* bare TiN(100) vs. a-SiO2, σ(OH) = 4.1 nm⁻², initial uptake of tricarbonyl(trimethylenemethane)ruthenium after the inhibitor butylamine (100 Pa; a layer with a one-molecule gap in each cell wherever it stays), precursor partial pressure 10 Pa: transition-state theory on rev-vdW-DF2//r²SCAN+rVV10 (no better than guessing on published processes) (remark: this method missed its lab check on sticking probabilities; first steps on ideal surfaces, not a film's selectivity; one patch of a glass that a learned potential made; the limits are for a further step that takes 1 s or no time; the reference surface relaxed to a lower form; the slab has a lower form; this approach missed its lab check on selectivity; uptake on TiN(100) is rough) lower limit of log10 of the uptake rate on TiN(100) over that on SiO2 (250 °C) -17.9, lower limit of log10 of the uptake rate on TiN(100) over that on SiO2 (350 °C) -15.2, upper limit of log10 of the uptake rate on TiN(100) over that on SiO2 (250 °C) -15.5, upper limit of log10 of the uptake rate on TiN(100) over that on SiO2 (350 °C) -11.1
* one Sn atom on free-standing monolayer h-BN with a single N vacancy: RPBE on r²SCAN+rVV10 geometries (remark: not checked against measurements) barrier to pass through the sheet from where it lands (from above) 5.27 eV, barrier to pass through the sheet from where it lands (from below) 5.27 eV
* Si4O5N2 on Si(001), Si dangling bond (backed by three Si, a model of the Pb1 centre) near the interface, 1.0 Å into the Si from interface 2, total charge 0, reaction: Si-H + H2O → Si-OH + H2: RPBE (remark: one path at one site in one model; the bonds that change differ from those named; the products have a lower arrangement; not checked against measurements) energy of the final state relative to the neutral passivated site alone and H2O in the gas 1.15 eV
* SnHF2⁻(g) → SnHF(g) + F⁻(g): ωB97M-V//ωB97X-D3(BJ) (remark: not checked against measurements) dissociation energy at 0 K 3.15 eV
* a-Al2O3 (7.2 OH/nm²), HfCl4 adsorbed on a full inhibitor layer of aniline (bound by aniline + OH* → C6H6N* + H2O; 4.5 per nm²), less one molecule per cell,, 1.11 nm² slab cell, gas phase at 10 Pa: transition-state theory on rev-vdW-DF2//r²SCAN+rVV10 (remark: not checked against measurements; one patch of a glass that a learned potential made; the slab has a lower form; with estimated vibrations) log10 of the equilibrium fractional coverage by the intact molecule, ignoring reactions (250 °C) -3.1
* tetragonal (P42/nmc) Hf0.5Zr0.5O2 with Sr on 3.12% of the cation sites and compensating vacancies on 1.56% of the O sites, clamped to the polar phase's (001) plane at -1% biaxial strain, in its own lowest orientation, one quasi-random Zr16Hf15SrO63 cell: LDA (remark: the same calculation in r2SCAN+rVV10 missed its lab check; linear only in small fields) mean static permittivity (at fixed strain) 44.5, static permittivity normal to the film (at fixed strain, with its fourfold axis in the film's plane) 58.1, lowest principal static permittivity (at fixed strain) 21.5, middle principal static permittivity (at fixed strain) 51.6, highest principal static permittivity (at fixed strain) 60.5
* NH/Ru(0001), clean surface, non-dissociative adsorption, θ = 0.99 nm⁻²: r²SCAN+rVV10 net Bader charge on the adsorbate -0.69 e, work function change on adsorption -0.30 eV, magnitude of the adsorbate's Hirshfeld spin moment 0.00 μB
* a-InGaZnO4, O atom (bonded to 3 In and 1 Zn; 3.20 Å from the defect) at an O vacancy (charge +2; the missing O was bonded to 1 In, 1 Ga and 1 Zn; nearest metals In at 1.7 Å, Zn at 2.1 Å, Zn at 3.0 Å, Ga at 3.1 Å and Ga at 3.4 Å): r²SCAN (remark: not checked against measurements; a learned potential made the glass; includes a lasting rearrangement of the glass; without the cell's charged background, about 0.2 eV higher per unit of positive charge; with the core hole its sign may differ) initial-state O 1s binding-energy shift (relative to its element's mean in the defect-free film) 0.14 eV, initial-state O 1s binding-energy shift (relative to the same atom without the defect) -0.13 eV
* IrZr [#63]: RPBE (remark: not checked against measurements) product ρλ of resistivity and mean free path (constant mean free path, along a) 9.86 ×10⁻¹⁶ Ω m², product ρλ of resistivity and mean free path (constant mean free path, along b) 44.2 ×10⁻¹⁶ Ω m², product ρλ of resistivity and mean free path (constant mean free path, along c) 20.6 ×10⁻¹⁶ Ω m², product ρλ of resistivity and mean free path (constant mean free path, averaged over directions) 17.4 ×10⁻¹⁶ Ω m²
* aqueous [Fe(C2H3N3)(OH)(H2O)4]²⁺, octahedral, sextet, ligand bound by 1 ring N, protonated at ring N; ligand, in any protonation state: 1,2,4-triazole: ωB97M-V/SMD//B3LYP-D4 with no outer waters intrinsic atomic orbital charge on Fe 1.90 e, intrinsic atomic orbital charge on the 1,2,4-triazole ligand 0.17 e, intrinsic atomic orbital charge on the hydroxide ligand -0.55 e, mean intrinsic atomic orbital charge per water ligand 0.12 e, intrinsic atomic orbital charge on the most positive H 0.449 e, spin population on Fe 4.30
* gas-phase reaction GeCl3(NC4H8) → GeCl3 + NC4H8, NC4H8: pyrrolidino: a collision-limit estimate on CCSD(T)//PBE0-D3(BJ) (remark: not checked against measurements) log10 of an upper bound on the high-pressure rate constant in s⁻¹ (200 °C) -14.7, log10 of an upper bound on the high-pressure rate constant in s⁻¹ (300 °C) -8.6, log10 of an upper bound on the high-pressure rate constant in s⁻¹ (400 °C) -4.3
* Sn-substituted ZrO2 (monoclinic, P21/c) with a Sn cation fraction of 12.5%, fully relaxed, single Zr28Sn4O64 SQS: LDA (remark: not checked against measurements) mean optical permittivity 5.25
* titanium monoaluminide (TiAl) [#123], freestanding NW (wire axis ∥ [110], D = 0.76 nm), indices of the four-atom cell, 8 atoms per repeat, as Al4Ti4, 300 K, current along the wire: r²SCAN (remark: not checked against measurements; magnetic here, unlike the bulk, perhaps spuriously) ballistic conductance (Fermi level shifted by -0.2 eV) 4.86 G₀, ballistic conductance (Fermi level shifted by -0.1 eV) 3.46 G₀, ballistic conductance (Fermi level shifted by +0.1 eV) 2.60 G₀, ballistic conductance (Fermi level shifted by +0.2 eV) 3.11 G₀
* nickel disilicide (NiSi2) [#225], freestanding NW (wire axis ∥ [110], D = 0.81 nm), longitudinal transport at 300 K, one 15-atom Ni5Si10 unit per period: PBEsol on rescaled r²SCAN geometries (remark: not checked against measurements; run without spin, though it may be magnetic) ballistic conductance (Fermi level shifted by -0.2 eV) 3.00 G₀, ballistic conductance (Fermi level shifted by -0.1 eV) 3.02 G₀, ballistic conductance (Fermi level shifted by +0.1 eV) 5.45 G₀, ballistic conductance (Fermi level shifted by +0.2 eV) 4.97 G₀
* reaction Ni(CH2CHCH2)(Cp)* → Ni(Cp)* + CH2CHCH2* on Al/Ni-terminated NiAl(110) precovered with 12.8 Al per nm², A = 0.94 nm²: rev-vdW-DF2 (remark: this method missed its lab check on clean surfaces' barriers; DFT didn't follow the whole path) activation barrier from the adsorbed reactant 0.52 eV, energy of the transition state relative to the gas-phase reactant -0.26 eV
* aqueous cleavage of the Al-O bond of Al(OH)2(H2O)-OSi(OH)3 (a cluster model of a silicate of Al) by NH2OH (by its O), 3 additional explicit waters, etchant concentration 1 mol/L, via initial coordination of the entering group to the metal: LC-ωPBE-D3(BJ)/SMD//B3LYP-D4 (remark: this method missed its lab check; the metal has fewer neighbors than in many solids, so may react far more easily than its film; the metal may hold too few waters; ωB97M-V's barriers on metals are below measured ones; forms with a further bridge, which can be much lower, were left out) Gibbs energy barrier at 25 °C (largest rise from the reactants or any minimum reached first) 54.7 kJ/mol, log10 of the Eyring rate per bond in s⁻¹ (25 °C, 1 mol/L of etchant) 3.2